Computed values

| Compound | Space group | Theory | Calculated Eg [eV] |
|---|---|---|---|
| ScPbPI2 | P-6m2 | rVV10 | 0.57 |